DFT results

Hf2FeCu [Fm-3m], (110) surface, 4.5 Å thin film
functional: PBEsol
density of states within about 0.2 eV of the Fermi level: 0.934 states/eV per atom
largest spin moment on one atom: 0.000 μB

Y3Ni6Al2 [Im-3m], La at the Y position, 1/12 substitution
functional: r2SCAN
density of states within about 0.4 eV of the Fermi level: 0.623 states/eV per atom

YPd4P2 [C2/m], Ni at the Pd position (site 2 of 2), 1/16 substitution
functional: PBEsol
density of states within about 0.4 eV of the Fermi level: 0.422 states/eV per atom

SrPtIn [Pnma], (010) surface, 9.1 Å thin film
functional: PBEsol
work function: 3.25 eV

Ta3Sn [Pm-3n]
functional: r2SCAN+rVV10
remark: doubtful: it includes the strain energy of another functional's geometry
formation energy: -0.10 eV per atom

CsK2Au3C6 [C2/m]
functional: PBEsol
remark: doubtful: it relaxed to a cell whose proportions differ from the given one's by over 8%
calculated band gap: 1.85 eV

RbScTe2 [P63/mmc]
functional: PBEsol
bulk modulus: 32 GPa

Zr2Ti2MoC4 [Cm]
functional: AM05
density of states within about 0.4 eV of the Fermi level: 0.460 states/eV per atom

Zr3NbTe8 [R-3m], Sb substituting for Nb, 1 in 4
functional: rev-vdW-DF2
density of states within about 0.4 eV of the Fermi level: 0.442 states/eV per atom

ScAl2N3 [Cm], C at the N position (site 2 of 6), C doping level: 16.7%
functional: PBEsol
remark: doubtful
net spin moment of the cell: 0.163 μB
largest spin moment on one atom: 0.046 μB

Co3Zn [P-6m2], (11-20) surface, 5.0 Å film
functional: r2SCAN
surface energy: 2.03 J/m²

Pt2AuCu [P63/mmc]
functional: vdW-DF-cx
remark: doubtful: it includes the strain energy of another functional's geometry
formation energy: -0.04 eV per atom

BaRhCu2 [R-3m], (11-20) surface, 8.5 Å film
functional: SCAN+rVV10
work function: 3.30 eV

CrRu3 [P63/mmc], (10-10) surface, 11.5 Å thin film
functional: MACE-MPA-0 (machine-learned potential)
surface energy: 2.42 J/m²

Ti5NbC2N4 [P3m1], neutral vacancy on the N sublattice (site 1 of 4), 48-atom supercell
functional: r2SCAN
density of states within about 0.4 eV of the Fermi level: 0.340 states/eV per atom

MgAgSn [I4/mmm], neutral vacancy on the Mg sublattice, 30-atom supercell
functional: r2SCAN+SOC
density of states within about 0.4 eV of the Fermi level: 0.345 states/eV per atom

Ba6SSe3Te2 [C2/m], neutral vacancy on the Ba sublattice (next to 2 S, 3 Se and 1 Te), 36-atom supercell
functional: HSE06
remark: doubtful: the moment doesn't fit the electron count, so bands are partly filled on this k-mesh
calculated widest gap near the Fermi level: 2.460 eV
calculated gap between filled and empty levels: 0.000 eV
net spin moment of the cell: 1.48 μB
largest spin moment on one atom: 0.525 μB

ScGeTe3, Se at the Te position (next to 3 Ge and 3 Sc) in a sheet, 1/12 substitution
functional: N12
work function: 5.01 eV

Ta11Ru [Immm], (001) surface, 13.7 Å thin film
functional: HSE06
calculated band gap: 0.00 eV

NbWTe4 [P-3m1], neutral Nb vacancy, 48-atom cell
functional: HSE06
remark: doubtful: the cells may differ in a second way, such as a distortion that only some of them made, so their differences needn't come from the stated change
density of states within about 0.4 eV of the Fermi level: 0.310 states/eV per atom

Ba2Y2Bi2S [I4/mmm], (100) surface, 12.9 Å thin film
functional: BEEF-vdW
remark: doubtful: it includes the strain energy of another functional's geometry
surface energy: 0.56 J/m²

IrZn8 [I4/mmm], (100) surface, 12.2 Å thin film
functional: HISS
remark: doubtful: it includes the strain energy of another functional's geometry
surface energy: 1.00 J/m²

PdCd, slab model of the (110) surface, thickness of about 11 Å, with substitution of the outermost Cd by Hg
functional: WC
remark: doubtful
work function: 4.45 eV

calcium difluoride [Fm-3m], (311) surface, 6.5 Å thin film
functional: HSE06
calculated smallest direct gap: 8.129 eV
experimental value: bulk CaF2 (fluorite, Fm-3m): smallest direct gap = 11.7 eV (single crystal, Γ15-Γ1 interband transition, above exciton peak, reflection spectra)

Ta2W4Mo [R-3m], neutral H interstitial, 28-atom cell, from the pure elements
functional: SG4
remark: doubtful: it includes the strain energy of another functional's geometry
formation energy: 0.13 eV

tungstia [Pm-3m], Au at the W position, 1/8 substitution
functional: PBEsol
substitution energy: 11.51 eV

ordered In0.25Al0.75N [Amm2], neutral vacancy on the Al sublattice (site 1 of 2), 32-atom supercell
functional: PBEsol
net spin moment of the cell: 1 μB
largest spin moment on one atom: 0.441 μB

BaCu2Al [R-3m]
functional: HSE12
density of states within about 0.2 eV of the Fermi level: 0.408 states/eV per atom
mean Fermi velocity: 7.144 10⁵ m/s

La6GaSn2 [P-62m], (10-10) surface, 21.2 Å thin film
functional: HSE06
calculated band gap: 0.00 eV

Sb4Se3Te3, Pb substituting for Sb (site 2 of 4) in a sheet, 1 in 8
functional: HSE06
calculated widest gap near the Fermi level: 0.777 eV
calculated gap between filled and empty levels: 0.000 eV

Hf5Ir3 [P63/mcm], Zr at the Hf position (8-fold site), 1/20 substitution
functional: HSE12
density of states within about 0.4 eV of the Fermi level: 0.637 states/eV per atom

Sc2Ru12P7 [P-6], neutral Sc vacancy (15-fold site), 42-atom cell, from the pure elements
functional: PBEsol
formation energy: 4.93 eV